rVV10 predicts that C8H8O2Te2 [P-1] has an electronic DOS in a window of about ±0.4 eV centered on the Fermi energy of 0.099 states/eV per atom.

HSE predicts that Fe<sub>3</sub>MnNi<sub>12</sub> [P4/mmm] ([110] axis strained uniaxially by +1%) has an electronic DOS in a window of about ±0.4 eV centered on the Fermi energy of 0.170 states/eV per atom, a spin polarization ratio near the Fermi energy of 15.72 % and a largest atomic spin magnetic moment of 3.881 Bohr magnetons.

r²SCAN+SOC gives CdCu<sub>2</sub>Pt<sub>4</sub>Sc<sub>8</sub>Zn [P2/m] (-1.6% isotropic strain within the (001) plane) an electronic DOS in a window of about ±0.4 eV centered on the Fermi energy of 0.560 states/eV per atom.

r²SCAN gives IrLiSnZr [P4/nmm] an electronic DOS in a window of about ±0.4 eV centered on the Fermi energy of 0.507 states/eV per atom and an energy difference ΔE with respect to the F-43m ordered configuration of 372.7 meV/atom.

rev-vdW-DF2 predicts that Te<sub>8</sub>Ti<sub>3</sub>V [R-3m] has an electronic DOS in a window of about ±0.4 eV centered on the Fermi energy of 0.646 states/eV per atom, a spin polarization ratio near the Fermi energy of 16.35 % and a largest atomic spin magnetic moment of 1.089 Bohr magnetons.

GGA-PBEsol gives Ag<sub>12</sub>AuIn<sub>3</sub> [Im-3m] an electronic DOS in a window of about ±0.4 eV centered on the Fermi energy of 0.272 states/eV per atom.

r²SCAN gives AgAuPt<sub>3</sub> [Cm] (ordered variant in Cm) an electronic DOS in a window of about ±0.4 eV centered on the Fermi energy of 0.838 states/eV per atom.

r²SCAN predicts that Ni<sub>2</sub>Np [R-3m] has an electronic DOS in a window of about ±0.4 eV centered on the Fermi energy of 1.112 states/eV per atom and a largest atomic spin magnetic moment of 3.612 Bohr magnetons.